Computed values

## methylated a-SiO2 slab modeling SiOCH, bearing 2.8 Si-CH3 groups and 1.4 OH groups per nm², reaction O-H* + Ru(EtCp)2 → O-Ru(EtCp)* + EtCpH (Ru(EtCp)2 = bis(ethylcyclopentadienyl)ruthenium) at a full inhibitor layer of bis(dimethylamino)dimethylsilane (bound by SiMe2(NMe2)2 + H* → SiC4H12N* + C2H7N; 0.7 per nm²), 1.45 nm² slab cell, gas phase at 10 Pa
transition-state theory on rev-vdW-DF2//r²SCAN+rVV10 results
remark: not checked against measurements; an unconfirmed saddle; one patch of a glass that a learned potential made; the slab may have a lower form; with estimated vibrations
Arrhenius activation energy for reaction from the adsorbed state (250 °C): 2.27 eV
log10[k(250 °C)/s⁻¹] for the adsorbed precursor state reacting: -8.7
log kb (base 10, backward reaction, s⁻¹) at 250 °C: 7.9
log10 of the reaction probability per surface collision at 250 °C: -22.6

## S substituting for Si at the coincidence interface of tetragonal MoSi2(110) with Si-terminated 3C-SiC(111), substituting on the most open Si site, one solute atom per 0.71 nm², matched at 4:9 surface cells, rotated by 0.1°, SiC strained by -2% and -2.3%
r2SCAN results
remark: not checked against measurements; an idealized interface, with no sites tried inside the SiC
segregation energy from substitutional solution in the MoSi2 bulk (negative when the solute is bound): -1.34 eV

## the reaction NH2NH* → NH2* + NH* on Ru(0001)
rev-vdW-DF2 results
remark: not checked against measurements
energy change of the surface reaction, each species adsorbed on its own: -1.60 eV

## aqueous [MoO3(C6H5O)(OH)]²⁻ ion, trigonal bipyramidal, singlet, ligand bound by 1 phenolic O; ligand, in any protonation state: phenolate
B3LYP-D4/C-PCM with no outer waters results
oxygen–hydrogen bond length for the most positive hydrogen: 0.969 Å
zero-point vibrational energy (ZPVE): 302.5 kJ/mol
CN_Mo: 5

## oxygen vacancy near the Al2O3/Si(001) interface, Al2O3 on the top face of Si(001), site bonded to 4 Al in the amorphous Al2O3, 5.4 Å from interface 1
HSE06 results
remark: one site in one model; this method missed its lab check
isotropic HFCC (27Al) of the atom with the largest spin population, charge state +1: 320.7 MHz

## one Cr atom on substrate-free monolayer 1H-MoS2 with a Mo-centred vacancy including three of its first-shell S atoms (cut from the top face)
r²SCAN+rVV10 results
remark: not checked against measurements; leaving the opening costs more
energy barrier for penetration through the sheet from above, measured from the landing site: 0.19 eV
Ea for penetration of the sheet from below, from the landing site: 0.08 eV

## reaction 3 CoSi2(s) + [CoCl2]2(g) → 5 CoSi(s) + SiCl4(g)
RPBE//rev-vdW-DF2 results
remark: this method missed its lab check, putting depositions too far uphill
ΔE_elec of reaction: -5.32 eV
ΔG at 200 °C with each gas at 1 bar: -4.83 eV
ΔG at 300 °C with each gas at 1 bar: -4.74 eV
ΔG at 400 °C with each gas at 1 bar: -4.64 eV

## reaction in water in which HF, acting with H3PO4, cleaves the Si–O bond of a Si(OSiH3)(OH)2-OSiH3 cluster used to model SiO2, explicit solvation by 3 extra waters, 1 molar etchant in preassociated form, associative channel
r²SCAN-D4/SMD//B3LYP-D4 results
remark: this method missed its lab check
ΔGRC relative to isolated reactants (T = 25 °C): 17.9 kJ/mol
activation free energy ΔG‡ from the isolated reactants to TS1 at 25 °C (H transfer with formation of the Si-F bond): 53.4 kJ/mol
G_rel of the 1st intermediate (adduct, T = 25 °C, referenced to separated reactants): 39.4 kJ/mol
free energy of intermediate 2 (an adduct) with respect to the isolated reactants at 25 °C: 39.2 kJ/mol
TS3 free energy vs. free reactants (Si-O bond rupture, 25 °C): 45.0 kJ/mol
ΔG of the product complex vs. separated reactants (25 °C): 16.4 kJ/mol

## amorphous phase of In-Ga-Zn-O with 3:1:2 cation stoichiometry, O atom (bonded to 2 In and 1 Ga; 3.36 Å from the defect) at interstitial H (charge -1; as a hydroxyl; nearest metals Ga at 2.4 Å, In at 2.6 Å, In at 2.7 Å, Zn at 3.3 Å and In at 3.6 Å)
r2SCAN results
remark: such values missed their lab check; a learned potential made the glass; it may ionize in a larger cell; metals trap two of the electrons, and in HSE06 such forms are almost never as stable as charge +1
NQCC C_Q for ¹⁷O: -4.62 MHz
EFG asymmetry parameter η: 0.85

## [BF4]⁻(aq), tetrahedral coordination, spin singlet
ωB97M-V/SMD//B3LYP-D4 with no outer waters results
ε_HOMO: -12.628 eV
E(LUMO) (may correspond to a diffuse state): 0.812 eV
solvation energy from a continuum solvent model: -236.3 kJ/mol
dipole moment in the center-of-mass frame: 0.00 D

## reactant complex of the gas-phase protolysis MoO2Cl2 + (CH3)3CNH2 → MoO2((CH3)3CNH)Cl + HCl, total electron spin 0
PBE0-D3(BJ)//ωB97X-D3(BJ) results
remark: not checked against measurements
ΔH_298 with respect to the isolated reactants: -83.6 kJ/mol

## low-density amorphous InGaZnO4 (5.53 g/cm³) with one O atom replaced by N, O site with Zn–O = 1.98 Å and In–O = 2.15, 2.40, 2.40 Å before defect formation
HISS results
remark: a learned potential made the glass; not checked against measurements, and a related check on crystals missed; one site in one model
(-/+) defect level below the bottom of the conduction band: 0.51 eV
(-/+) defect level above the top of the valence band: 2.93 eV

## oxygen vacancy (V_O) in amorphous indium gallium zinc oxide with In:Ga:Zn = 1:4:1, EF at CBM, ½O2 as reference state, 174-atom structure no. 4
HSE06 results
remark: a learned potential made the glass; not checked against measurements
defect formation energy at the lowest-energy site, q = +2: 2.86 eV
defect formation energy at the lowest-energy site, q = 0: 2.34 eV

## CH2C on the Si/Ti-terminated C54 TiSi2(131) surface (a < b < c setting)
r²SCAN+rVV10//rev-vdW-DF2 results
remark: the same calculation in rev-vdW-DF2 missed its lab check
formation energy relative to CH4(g) and H2(g): 1.94 eV

## EtCpH* on Ir(211), EtCpH: 1-ethylcyclopentadiene
r²SCAN+rVV10//rev-vdW-DF2 results
remark: the same calculation in rev-vdW-DF2 missed its lab check
E_ads (negative if bound): -3.96 eV
formation energy relative to CH4(g) and H2(g): 4.06 eV

## dimerized Si(100)-(2×1) surface saturated with one H atom per dimer atom, reaction MoO2Cl2 → MoO2Cl* + Cl* (opening one of the surface's Si-Si bonds), surface cell area 1.18 nm²
rev-vdW-DF2//r²SCAN+rVV10 results
remark: r2SCAN+rVV10 missed its lab check on barriers; a lower path may exist; a lower, reacted state exists; a spin crossing wasn't calculated; other bonds change too
activation barrier from the adsorbed state: 1.18 eV

## BaIrIn4 (Pmma), structure optimized with r2SCAN, axes chosen so that a > c > b
r²SCAN + SOC results
Sharvin conductance per unit area through the (001) plane: 0.193 ×10¹⁵ S/m²
Sharvin conductance per unit area through the (100) plane: 0.200 ×10¹⁵ S/m²
Sharvin conductance per unit area through the (010) plane: 0.299 ×10¹⁵ S/m²
Sharvin conductance per unit area through the (110) plane: 0.290 ×10¹⁵ S/m²
Sharvin conductance per unit area through the (101) plane: 0.210 ×10¹⁵ S/m²
Sharvin conductance per unit area through the (011) plane: 0.289 ×10¹⁵ S/m²

## AlSb (F-43m), intrinsic stacking fault (ISF) on (111), ε⊥ = +3% (tension positive), energies as enthalpies at the resulting constant normal stress
HSE06 on r²SCAN geometries results
fault-induced potential step ΔV (electron potential energy), crossing towards the cation face: 0.006 eV

## free-standing α-Al2O3(10-10) thin film (corundum, R-3c, 13 cation layers), indices in the a, b, c = 4.8, 4.8, 13.0 Å setting, adsorbate-free
r²SCAN+rVV10 results
remark: not checked against measurements
ECN of cation layer 7 from each surface, averaged over the two sides: 5.8

## amorphous oxide of In and Zn in the atomic ratio 1:1, O atom (bonded to 1 In and 3 Zn at 1.98 to 2.16 Å), quenched, defect-free, sample ID 2
r²SCAN with semicore states results
remark: such values missed their lab check; a learned potential made the glass
NQCC C_Q for ¹⁷O: 0.89 MHz

## polar orthorhombic (Pca21) Hf0.5Zr0.5O2 with Ti on 6.25% of the cation sites, (111) film at -3% biaxial strain, one quasi-random Hf15Zr15Ti2O64 cell, uniform polarization reversal through the tetragonal structure
LDA results
remark: the same calculation in r2SCAN+rVV10 missed its lab check; real films switch at far lower fields
intrinsic coercive field from the maximum slope of the switching path, forward: 9.8 MV/cm
intrinsic coercive field from the maximum slope of the switching path, backward: 8.5 MV/cm

## IrSi(011) (axes b < a < c), Si-terminated, with an atomic C adlayer, supercell area of 1.57 nm²
rev-vdW-DF2 results
remark: not checked against measurements; the surface itself rearranges; lies above a mixture of thinner and denser layers in rev-vdW-DF2
mean formation energy per adsorbate at 7.6 per nm², against CH4(g) and H2(g): 2.91 eV

## gaseous Mo(C4H6)(CO)2, name: (butadiene)dicarbonylmolybdenum
binary-encounter-Bethe (BEB) theory on Hartree-Fock orbitals with an ωB97M-V threshold results
remark: not checked against measurements; Hartree-Fock's electronic state may differ from DFT's
total electron ionization cross section at 50 eV: 19.2 Å²
total electron ionization cross section at 70 eV: 20.5 Å²
total electron ionization cross section at 100 eV: 20.1 Å²
total electron ionization cross section at 200 eV: 16.3 Å²
total electron ionization cross section at 500 eV: 9.73 Å²
total electron ionization cross section at 1000 eV: 5.94 Å²

## 1H-WS2 monolayer, free-standing, with two side-by-side S vacancies in the upper S plane and one Au atom, initial adsorption site, atom arriving from below
r²SCAN+rVV10 results
Bader effective charge of Au, positive for electron loss: -0.06 e
Hirshfeld spin moment of Au: 0.58 μB
spin moment of the whole cell (N↑ − N↓): 1 μB
nearest-neighbor Au–S distance: 2.31 Å